Computed values

When the Cd_{N} defect in tantalum nitride (Ta4N5) (space group I4/m) (lowest-energy inequivalent site, rich limits bounded by the elemental phases or spontaneous vacancy formation, competing compounds not considered) is calculated with PBEsol on r2SCAN geometries (remark: not checked against measurements), the defect formation energy of dissolved Cd, Ta-rich chemical potentials, bulk Cd reference is 3.22 eV and the defect formation energy of dissolved Cd, N-rich chemical potentials, bulk Cd reference is 5.49 eV. We ran HSE06 on a Si dangling bond (backed by three C) with P in place of the Si near the interface of Al2O3 on 4H-SiC(0001) (0.9 Å into the 4H-SiC from interface 1, the Si face, (0001), of 4H-SiC against Al2O3) (remark: one site in one model; one charge is only metastable; this method missed its lab check) and found that its +2/+1 trap level above the valence band edge of 4H-SiC is -0.05 eV, its 0/-1 trap level above the valence band edge of 4H-SiC is 4.05 eV, its 0/-2 trap level above the valence band edge of 4H-SiC is 3.76 eV and its -1/-2 trap level above the valence band edge of 4H-SiC is 3.48 eV. When gaseous AsHF (name: fluorohydridoarsenic) is calculated with binary-encounter-Bethe (BEB) theory on Hartree-Fock orbitals with an ωB97M-V threshold (remark: this method missed its lab check), the maximum total electron-impact ionization cross section is 4.83 Å². We ran PBEsol on HSE06 geometries on Ga on Al's site next to a vacancy of O in alpha-Al2O3 (space group R-3c) (charge +1, spin 1/2, about C1 symmetry, nucleus: Al with 5 O at 1.78 to 1.96 Å, 2.88 Å from the atom with the most spin) (remark: this charge is never the stable one; the isotropic part lacks core polarization) and found that its isotropic hyperfine parameter a for ²⁷Al is 20.6 MHz and its ²⁷Al anisotropic hyperfine constant b (A∥ = a + 2b) is 4.03 MHz. We ran HSE06 on the Mg_{Si}–C_{Si} pair in 4H-SiC (ground-state configuration in each charge state) (remark: not checked against measurements) and found that its thermodynamic transition level ε(-1/-2) relative to the valence band maximum at a hydrostatic volumetric strain of -1.5% is 1.570 eV, its thermodynamic transition level ε(-1/-2) relative to the valence band maximum at a hydrostatic volumetric strain of +1.5% is 1.553 eV, its thermodynamic transition level ε(-1/-2) relative to the valence band maximum under -2% biaxial strain in the (001) plane is 1.546 eV, its thermodynamic transition level ε(-1/-2) relative to the valence band maximum under +2% biaxial strain in the (001) plane is 1.424 eV, its defect level E(-1/-2) − Ev in the most stable orientation, uniaxially stressed along [100] to -1% strain is 1.517 eV and its defect level E(-1/-2) − Ev in the most stable orientation, uniaxially stressed along [100] to +1% strain is 1.511 eV. When Mn at the Σ9 symmetric tilt boundary with GB plane (221) and tilt axis [1-10] in bcc Mo (energetically preferred interstitial position, 0.89 nm² of boundary area per solute atom) is calculated with r²SCAN (remark: this method missed its lab check), the energy of the segregated solute minus that of the solute on a substitutional site in bulk Mo is -0.53 eV. We ran r2SCAN+rVV10 on the reaction O-H* + Ta(NtBu)(NEt2)3 → O-Ta(NtBu)(NEt2)2* + HNEt2 (first ligand exchange) on hydroxylated monoclinic HfO2(001), with 7.6 bridging OH per nm² (1.06 nm² cell) (remark: crowded by its periodic images) and found that its Bader charge on the reacting H atom in the transition state is 0.59 e, its Bader charge on the reacting Ta atom in the transition state is 2.54 e and its Bader charge on the reacting N atom in the transition state is -1.22 e. When the reaction 1/2 Cl2(g) → Cl(surface) on Ge(111) with a full top-site Cl termination (one Cl per top Ge atom) after adsorbing 4.8 Cl per nm² (cell area 1.25 nm²) is calculated with r2SCAN+rVV10 (remark: this method missed its lab check on metals; a rebuilt layer, which a real surface needn't reach), the cumulative average reaction energy up to this coverage, starting from zero is -1.02 eV and the mean reaction energy between 3.2 nm⁻² and this coverage is -1.50 eV. When a C atom (bonded to 1 C at 1.29 Å and 2 Si at 1.84 to 1.86 Å; bonded to the added C; 0.7 Å into the amorphous SiO2 from the interface) at interstitial C (charge +2; 1.6 Å into the amorphous SiO2 from the interface) in a stack of SiO2/4H-SiC(1-100) interface is calculated with HSE06 (remark: one small model of the interface; includes a wider rearrangement of the stack; atoms move off their sites), the IAO partial charge on C in the ground state is -0.85 e. When the As_{O} defect in monoclinic ZrO2 (space group P21/c) (O site with 3 Zr ligands, mean bond length 2.09 Å, net spin moment 1 μB when the charge is +6 and 0 μB when it is +5, metastable geometry at charge +5) is calculated with DD-r2SCAN (remark: it has rearranged away from the named sites; one charge is never the lowest (negative U); an unsure charge correction; such values missed their lab check), the spectral width of the emission at T = 0 K (e⁻ capture, initial q = +6) is 0.58 eV. We ran harmonic transition-state theory on rev-vdW-DF2 on the reaction SiH3CH3* → SiH2CH3* + H* on Si-terminated C54-TiSi2(111) precovered with 4.4 CH3CH(CH3)O per nm² (1.36 nm² cell) (remark: this method missed its lab check on clean surfaces' barriers; the layer has a lower arrangement that the search missed; the saddle has no imaginary mode on a rigid slab; the surface itself rearranges; counts from the reactant's rearranged layer; the top may be too high, as its layer is in a higher form than the reactant's; the search may have missed a lower arrangement of the layer; may be too fast, as any rise to the separated fragments isn't counted; a reactant or product has no intact minimum) and found that its log10 of the reactive sticking coefficient at 300 °C, neglecting site blocking by the layer is -14.4. When the reaction TiCpCl3* → Ti(cyclo[CCHCHCHCH])Cl3* + H* on Al-terminated Al3Ti(110) precovered with 5.0 C2H5 per nm² (A = 1.4 nm²) is calculated with harmonic transition-state theory on rev-vdW-DF2 (remark: this method missed its lab check on clean surfaces' barriers; the layer rearranges into a higher form than its reference, and a lower one may exist; may be too fast, as any rise to the separated fragments isn't counted), the log10(k1/s⁻¹), forward step, T = 200 °C is -11.5, the log10(k1/s⁻¹), forward step, T = 300 °C is -7.4, the log10(k1/s⁻¹), forward step, T = 400 °C is -4.5 and the log10 of the reactive sticking coefficient at 300 °C, neglecting site blocking by the layer is -21.0. We ran r2SCAN+rVV10 on C2H6 adsorbed on bare hexagonal La2O3(0001) (coverage 0.83 per nm², intact) and found that its binding energy to the surface (negative if bound) is -0.29 eV. When one Cs atom on free-standing monolayer 1H-MoSe2 with two neighbouring empty Se columns is calculated with rev-vdW-DF2 on r2SCAN+rVV10 geometries (remark: not checked against measurements), the through-plane migration barrier across the sheet from the landing site is 2.83 eV. We ran RPBE//r2SCAN+rVV10 on the reaction AsH2* → AsH* + H* (decomposition of an adsorbed fragment; the group's H moves to a surface P atom that is three or more bonds from its site) at two bonded surface atoms (In-AsH2 and P-H) on otherwise clean InP(110) surface (surface supercell of 1.47 nm²) (remark: r2SCAN+rVV10 missed its lab check on barriers) and found that its ΔE‡ is 1.26 eV and its barrier for the reverse reaction is 0.67 eV. We ran RPBE//r2SCAN+rVV10 on the reaction Fe* + 3 F* + 2 HCl(g) → Fe vacancy + FeFCl2(g) + 2 HF(g) at a top Fe atom (originally bonded to 5 F) on FeF3(01-12) at its fivefold site (cell area 1.33 nm²) (remark: r2SCAN+rVV10 missed its lab check on which materials etch) and found that its overall reaction energy, normalized per atom removed is 1.89 eV.